According to DFT (PBE), Sn2PbSeTe2 (P3m1) has a lowest optical phonon at the zone centre (negative if imaginary) of 20.62 cm⁻¹.